Calculated properties

r²SCAN molecular dynamics predicts that a knocked-on gallium atom in gallium antimonide (GaSb) [F-43m] (4-fold coordinated by Sb, 144 atoms in the cell, 0 K, knock-on direction ≈3° from [-1-1-1] and 68° from an outward bond vector, Sb atom 4.5 Å ahead and 2.3 Å off that line, one run with recoil energy 6.31 eV) has an instantaneous KE of the primary recoil (t = 650.3 fs) of 0.01 eV. r²SCAN molecular dynamics gives a recoiling As atom in AlAs [F-43m] (bonded to 4 Al, 144-atom cell at 0 K, kicked along [-0.08 -1 -0.75], 33° from pointing at a bonded neighbour, on a line that passes 0.6 Å from the As atom 4.0 Å ahead, one trajectory after a recoil of 46.9 eV) an instantaneous KE of the primary recoil (t = 6.19 fs) of 43.87 eV, an instantaneous KE of the primary recoil (t = 8.32 fs) of 41.24 eV, an instantaneous KE of the primary recoil (t = 12.82 fs) of 35.05 eV, an instantaneous KE of the primary recoil (t = 17.67 fs) of 31.71 eV, an instantaneous KE of the primary recoil (t = 26.88 fs) of 20.62 eV and an instantaneous KE of the primary recoil (t = 40.86 fs) of 7.88 eV. r²SCAN molecular dynamics predicts that a knocked-on magnesium atom in magnesia (MgO) [Fm-3m] (74 eV PKA bonded to 6 O, 184-atom supercell, 0 K, recoil along [-1 0.09 0.76], 37° from the direction to a bonded neighbor, impact parameter 0.5 Å relative to the Mg atom 2.9 Å ahead, single trajectory) has an instantaneous KE of the primary recoil (t = 33.83 fs) of 0.87 eV. r²SCAN molecular dynamics gives a knocked-on gallium atom in gallium(III) nitride (GaN) [P63mc] (wurtzite phase, 74 eV PKA bonded to 4 N, 192 atoms, T = 0 K, launched ~3° off [11-20] and 33° off the vector to a bonded neighbor, aimed to miss the Ga atom 3.2 Å ahead by 0.2 Å, one MD run) (remark: the pseudopotentials are a few % off in the closest collision) an instantaneous KE of the primary recoil (t = 651.34 fs) of 0.45 eV. r²SCAN molecular dynamics predicts that a knocked-on sulfur atom in molybdenum disulphide (MoS2) (2H phase, CN = 3 (Mo), 150-atom supercell, T = 0 K, r2SCAN+rVV10 lattice parameters, v₀ ∥ [0.8 -1 0.2 -0.14], 60° from a bond axis, miss distance 1.4 Å to the S atom 2.8 Å ahead, single MD trajectory, 13.1 eV PKA) has an instantaneous KE of the primary recoil (t = 39.86 fs) of 4.52 eV, an instantaneous KE of the primary recoil (t = 58.88 fs) of 2.30 eV, an instantaneous KE of the primary recoil (t = 89.54 fs) of 0.45 eV, an instantaneous KE of the primary recoil (t = 132.98 fs) of 0.99 eV, an instantaneous KE of the primary recoil (t = 198.81 fs) of 0.23 eV and an instantaneous KE of the primary recoil (t = 294.36 fs) of 0.11 eV. r²SCAN molecular dynamics gives a recoiling In atom in InGaAs2 (CuAu-ordered zinc blende structure, bonded to 4 As, 144-atom cell at 0 K, kicked along [-0.52 -0.3 1], 24° from pointing at a bonded neighbour, on a line that passes 1.1 Å from the As atom 2.4 Å ahead, one trajectory after a recoil of 17.2 eV) an instantaneous KE of the primary recoil (t = 73.37 fs) of 3.36 eV, an instantaneous KE of the primary recoil (t = 115.82 fs) of 0.77 eV, an instantaneous KE of the primary recoil (t = 167.99 fs) of 0.48 eV, an instantaneous KE of the primary recoil (t = 250.49 fs) of 0.31 eV, an instantaneous KE of the primary recoil (t = 377.99 fs) of 0.77 eV and an instantaneous KE of the primary recoil (t = 557.99 fs) of 0.95 eV. r²SCAN molecular dynamics predicts that a knocked-on oxygen atom in silicon dioxide (SiO2) (α-quartz type, 2-fold Si coordination, 180 atoms per supercell, 0 K, a single 51.4 eV knock-on event about 3° off the compression direction of one of the atom's bonds, at 3° to the vector to a bonded atom and 71° to the c axis, aimed 0.1 Å wide of the Si atom 1.6 Å downrange) (remark: the pseudopotentials are a few % off in the closest collision) has an instantaneous KE of the primary recoil (t = 313.14 fs) of 0.04 eV, an instantaneous KE of the primary recoil (t = 470.82 fs) of 0.02 eV and an instantaneous KE of the primary recoil (t = 702.04 fs) of 0.01 eV. r²SCAN molecular dynamics gives a recoiling W atom in WSe2 (2H polytype, bonded to 6 Se, 150-atom cell at 0 K, at r2SCAN+rVV10's lattice, kicked about 3° off [0001], 48° from pointing at a bonded neighbour, on a line that passes 0.2 Å from the Se atom 4.9 Å ahead, one trajectory after a recoil of 17.2 eV) an instantaneous KE of the primary recoil (t = 97.23 fs) of 1.59 eV, an instantaneous KE of the primary recoil (t = 141.22 fs) of 1.42 eV, an instantaneous KE of the primary recoil (t = 211.38 fs) of 0.02 eV, an instantaneous KE of the primary recoil (t = 316.38 fs) of 0.04 eV and an instantaneous KE of the primary recoil (t = 473.88 fs) of 0.20 eV.